DFT results

CuNb$_2$Te$_4$ in C2/m
functional: r2SCAN meta-GGA
states at Fermi level with spin-orbit coupling: 0.50 per eV per atom

orthorhombic silver indium selenide
functional: r2SCAN+rVV10
mean Bader basin volume (Ag): 23.9 Å³
mean Bader basin volume (In): 21.1 Å³
mean Bader basin volume (Se): 32.7 Å³

Sc$_3$RuGa$_3$Sn$_2$ in P$\bar{6}$2m
functional: r2SCAN meta-GGA
reflectance (450 nm): 55 %
reflectance (550 nm): 50 %
reflectance (633 nm): 47 %
reflectance (650 nm): 48 %

W3MoTe2Se2S4 in P3m1
functional: r2SCAN+rVV10
mean Bader basin volume (W): 14.4 Å³
mean Bader basin volume (Mo): 13.0 Å³
mean Bader basin volume (Te): 26.7 Å³
mean Bader basin volume (Se): 23.7 Å³
mean Bader basin volume (S): 22.1 Å³